Calculated properties

SnGeSi14 [P-42m], -3% uniaxial strain along [100]
functional: GFN1-xTB (tight binding)
strain energy per atom: 5.144 meV per atom
uniaxial stress (+ tensile, − compressive): -2.359 GPa

LuSi2NbO8 [I-4m2], +1.5% biaxial strain in the (001) plane
functional: PBEsol
strain energy per atom: 5.290 meV per atom
half-trace of the in-plane stress tensor (compression negative): 5.462 GPa

RhPt [P4/mmm], +1.6% biaxial strain in the (110) plane, other dimensions held
functional: CHGNet 0.3.0 (machine-learned potential)
strain energy per atom: 10.55 meV per atom
half-trace of the in-plane stress tensor (compression negative): 6.531 GPa

Na2Cu4S3 [C2/m], -2.4% biaxial strain in the (010) plane
functional: SevenNet-0 (machine-learned potential)
strain energy per atom: 4.330 meV per atom
half-trace of the in-plane stress tensor (compression negative): -1.746 GPa

AuIn2 [Fm-3m], +1% biaxial strain in the (001) plane
functional: MACE-MPA-0 (machine-learned potential)
strain energy per atom: 1.096 meV per atom
half-trace of the in-plane stress tensor (compression negative): 0.700 GPa

3R-CuInO2, +0.75% biaxial strain in the (0001) plane
functional: PET-OMAD-S (machine-learned potential)
strain energy per atom: 0.917 meV per atom
half-trace of the in-plane stress tensor (compression negative): 1.418 GPa

zinc-blende AlAs, -1% biaxial strain in the (111) plane
functional: WC
strain energy per atom: 2.316 meV per atom
half-trace of the in-plane stress tensor (compression negative): -1.620 GPa

WMo3S8 [P-6m2], -1.6% biaxial strain in the (0001) plane
functional: TPSS
remark: doubtful: it includes the strain energy of another functional's geometry
strain energy per atom: -4.159 meV per atom

CdHgSeTe [Pmm2], -3% biaxial strain in the (001) plane, other dimensions held
functional: PBE
strain energy per atom: 17.50 meV per atom
half-trace of the in-plane stress tensor (compression negative): -2.921 GPa

Zn5SeTe4 [Imm2], +0.75% biaxial strain in the (001) plane
functional: r2SCAN
strain energy per atom: 0.636 meV per atom
half-trace of the in-plane stress tensor (compression negative): 0.527 GPa

MgCuAl4O8 [F-43m], +1% uniaxial strain along [001]
functional: MACE-MPA-0 (machine-learned potential)
strain energy per atom: 0.452 meV per atom
uniaxial stress (+ tensile, − compressive): 1.503 GPa

Nb2AsP [Imm2], -0.5% uniaxial strain along [100]
functional: MACE-MPA-0 (machine-learned potential)
strain energy per atom: 0.337 meV per atom
uniaxial stress (+ tensile, − compressive): -1.312 GPa